monoclinic Cr$_{3}$Fe$_{2}$MgO$_{8}$ (Cm, monoclinic) by r2SCAN+U => effective mass of electrons 37.00 m0
triclinic C$_{16}$H$_{13}$IN$_{2}$S (P-1, triclinic) by r2SCAN+rVV10 shifted to the HSE06 gap => n(589 nm) at 16° from the a axis 1.66, refractive index n for 589 nm light polarised at 38° to the c axis 2.04, real part of the refractive index at 589 nm with the electric field 57° off the b axis 2.16
monoclinic KNbP$_{2}$O$_{8}$ (C2/c, monoclinic) by r2SCAN => electric field gradient V$_{zz}$ at K 3.15 ×10²¹ V/m², η$_{Q}$(K) 0.75, magnitude of e²qQ/h at the K site 4.60 MHz, frequency of the uppermost K NQR line 2.51 MHz, electric field gradient V$_{zz}$ at Nb 4.27 ×10²¹ V/m², η$_{Q}$(Nb) 0.63
rhombohedral Np$_{3}$ScRb$_{4}$Te$_{8}$ (R-3m, rhombohedral) by r2SCAN+rVV10 => normalized first moment of the occupied Np 5f projected density of states about the VBM -0.62 eV, 5s-projected electron count per Te site in the occupied bands 1.7, normalized first moment of the occupied Te 5s projected density of states about the VBM -10.57 eV, 5p-projected electron count per Te site in the occupied bands 4.7, normalized first moment of the occupied Te 5p projected density of states about the VBM -2.22 eV
lithium formate monohydrate (CH$_{3}$LiO$_{3}$) by r2SCAN+rVV10 shifted to the HSE06 gap => refractive index extrapolated to infinite wavelength 1.49, high-frequency dielectric constant 2.22, n at 589 nm 1.50, static electronic birefringence 0.175, Δn(589 nm) 0.183, V-number 64
monoclinic TiSc$_{2}$Rb$_{2}$S$_{6}$ (C2/m, monoclinic) by r2SCAN+rVV10 => d$_{NN}$(Ti–S) 2.46 Å, d$_{NN}$(Sc–S) 2.57 Å, d$_{NN}$(Rb–S) 3.24 Å
K(H2S)(SH) (Cmc21) by r2SCAN+rVV10 => electric field gradient V$_{zz}$ at K 1.23 ×10²¹ V/m², η$_{Q}$(K) 0.68, magnitude of e²qQ/h at the K site 1.80 MHz, frequency of the uppermost K NQR line 0.965 MHz
RbHSeO4 (P212121) by r2SCAN => mean Bader atomic volume of rubidium 26.6 Å³, mean Bader atomic volume of hydrogen 1.3 Å³, mean Bader atomic volume of selenium 8.8 Å³, mean Bader atomic volume of oxygen 18.1 Å³